* Cu (Fm-3m), Ag_Cu-N_i pair, 108-site supercell, 4.03 Å apart, sharing 1 host neighbour, N beside 6 Cu: r²SCAN V_rel(pair) − ΣV_rel(isolated defects) -0.1 Å³, largest shift in position of any host atom 0.14 Å, Bader charge on Ag -0.17 e, nearest Ag–Cu separation 2.55 Å, off-centre shift of silver relative to its lattice site 0.03 Å, Bader charge on N -1.21 e
* β-Si3N4(0001) with 6.0 OH/nm² and 6.0 NH/nm², reaction O-H* + MoCl5 → O-MoCl4* + HCl, 1.50 nm² cell, gas at 10 Pa: transition-state theory on r²SCAN+rVV10 (remark: this method missed its lab check on sticking probabilities; a higher saddle may lie on the way; includes a surface proton's move; the slab has a lower form) log10 of net reaction events per site per second at 150 °C, disregarding competing reactions -5.2, log10 of net reaction events per site per second at 250 °C, disregarding competing reactions -1.8, log10 of net reaction events per site per second at 350 °C, disregarding competing reactions -0.7, log10 of net reaction events per site per second at 450 °C, disregarding competing reactions -0.6
* reaction Ir(CH2CHCHCH2)(Cp)* → Ir(CH2CHCCH2)(Cp)* + H* on Ir(111): RPBE//rev-vdW-DF2 (remark: this method puts whole depositions too far uphill) reaction energy with each species adsorbed separately -2.21 eV
* wurtzite AlN alloyed with Sc at 41.7% of the cation sites, stress-free, one quasi-random Al28Sc20N48 cell, single domain: r²SCAN+rVV10 clamped-ion elastic constant C33 338 GPa
* gaseous CH2FCH=CH2, name: 3-fluoropropene: PBE0-D3(BJ)//ωB97X-D3(BJ) (remark: not checked against measurements; the ion is at best metastable) adiabatic electron affinity for forming the anion as weakly bound fragments -0.18 eV, anion VDE (anion is a weakly bound complex of fragments) 3.39 eV
* MgO (Fm-3m), substitutional P impurity at the Mg site, charge +3, no free-carrier scattering, 1e20 defects/cm³: HSE06 (partly with r²SCAN force constants) + T-matrix and Boltzmann transport (remark: the same calculation in r2SCAN missed its lab check on dopants that give free carriers; the defect's scattering is probably a little low) κ_ph at T = 200 K 66.2 W m⁻¹ K⁻¹, κ_ph at T = 400 K 32.6 W m⁻¹ K⁻¹, κ_ph at T = 600 K 21.5 W m⁻¹ K⁻¹
* gaseous WO2I, name: iododioxotungsten: binary-encounter-Bethe (BEB) theory on Hartree-Fock orbitals with an ωB97M-V threshold (remark: not checked against measurements; Hartree-Fock's electronic state may differ from DFT's) k_iz (Maxwellian, T_e = 2 eV) 2.4e-16 m³/s, k_iz (Maxwellian, T_e = 3 eV) 2.1e-15 m³/s, k_iz (Maxwellian, T_e = 5 eV) 1.4e-14 m³/s, k_iz (Maxwellian, T_e = 10 eV) 7.6e-14 m³/s
* vacuum-separated ZrO2 (110) slab containing 10 cation layers and constructed from the monoclinic structure (space group P21/c), bare: r²SCAN+rVV10 (remark: not checked against measurements) surface stress component parallel to the 5.29 Å lattice vector (positive = tensile) -2.64 N/m, surface stress σ_s perpendicular to the 5.29 Å cell vector (negative if compressive) 1.56 N/m, magnitude of the surface stress f_xy (x along the 5.29 Å cell edge) 0.24 N/m
* supported Cu_3 cluster on bare α-Al2O3(0001), unreacted with the surface: PBEsol (remark: the same calculation in r2SCAN+rVV10 missed its lab check; the flat form isn't level) energy of the heaped or upright form less the flat-lying form 0.30 eV
* 3C-SiC (F-43m), Hf on C's site, charge +2, Hf relaxed off the site, like an interstitial beside a vacancy, no free-carrier scattering: r²SCAN + T-matrix and Boltzmann transport (remark: this method missed its lab check on dopants that give free carriers; the defect's scattering is probably a little low; may not be converged in the phonon mesh) κ_lat(300 K) at a defect concentration of 1×10¹⁷ cm⁻³ 497 W m⁻¹ K⁻¹, lattice thermal conductivity κ_L (300 K, 1e18 defects/cm³) 450 W m⁻¹ K⁻¹, lattice heat conductivity for 1 × 10¹⁹ defects per cubic centimeter at 300 K 303 W m⁻¹ K⁻¹, k_ph (300 K, defect conc. 1e20 cm⁻³) 118 W m⁻¹ K⁻¹
* gaseous COI2⁻, doublet, anion of: diiodooxocarbon: ωB97X-D3(BJ) harmonic frequency ω_1 (of 6 modes, lowest first) 46 cm^-1, harmonic frequency ω_2 (of 6 modes, lowest first) 144 cm^-1, harmonic frequency ω_3 (of 6 modes, lowest first) 158 cm^-1, harmonic frequency ω_4 (of 6 modes, lowest first) 159 cm^-1, harmonic frequency ω_5 (of 6 modes, lowest first) 430 cm^-1, harmonic frequency ω_6 (of 6 modes, lowest first) 2047 cm^-1
* CH2-bridged OSG (SiCOH) with CH2 at 25% of the bridging sites (modeled as Si32C16O48H32), reaction Si-C + NH3 → Si-NH2 + H-C of one molecule with one Si-C bond, at one 1.87 Å bond picked as typical, with the attacked Si bonded to 2 O and 2 C, and the leaving C to 2 H and 2 Si at angles of 109°, 110° and 111° to the bond: rev-vdW-DF2 on r²SCAN+rVV10 geometries (remark: the same calculation in r2SCAN+rVV10 missed its lab check on reaction energies; the glass is a bond-switching model) Δ_rE relative to the infinitely separated molecule and glass, negative if exoergic 0.16 eV
* non-crystalline In–Ga–Zn oxide with [In]:[Ga]:[Zn] = 1:3:2, O atom (bonded to 3 Ga; 2.89 Å from the defect) at an O vacancy (charge 0; the missing O was bonded to 1 In, 1 Ga and 2 Zn; nearest metals Ga at 1.5 Å, Zn at 1.5 Å, Zn at 2.3 Å, In at 2.7 Å and Ga at 3.4 Å): HSE06 on r²SCAN geometries (remark: such values missed their lab check; a learned potential made the glass) NQCC C_Q for ¹⁷O 6.32 MHz
* an isolated pair of neutral Ne and Bi atoms, lowest electronic state found: scalar-relativistic r²SCAN energy of the highest occupied orbital at an internuclear distance of 0.6 Å -4.36 eV, energy of the highest occupied orbital at an internuclear distance of 0.7 Å -4.15 eV, energy of the highest occupied orbital at an internuclear distance of 0.8 Å -4.37 eV, energy of the highest occupied orbital at an internuclear distance of 0.9 Å -5.18 eV, energy of the highest occupied orbital at an internuclear distance of 1 Å -4.47 eV, energy of the highest occupied orbital at an internuclear distance of 1.1 Å -4.04 eV
* Pt cluster with 2 atoms on Ru(0001), unreacted with the surface: PBEsol (remark: the same calculation in r2SCAN+rVV10 missed its lab check) energy of the heaped or upright form less the flat-lying form 2.83 eV
* the reaction SiHCH3* → CH3* + SiH* on Ni/Si-terminated NiSi(111): harmonic transition-state theory on r²SCAN+rVV10//rev-vdW-DF2 (remark: the same calculation in rev-vdW-DF2 missed its lab check on barriers) log10 of the forward rate coefficient in s⁻¹ at 200 °C 3.2, log10 of the forward rate coefficient in s⁻¹ at 300 °C 4.8, log10 of the forward rate coefficient in s⁻¹ at 400 °C 5.9, log10 of the reverse rate constant in s⁻¹ at 300 °C, per site at unit coverages -5.2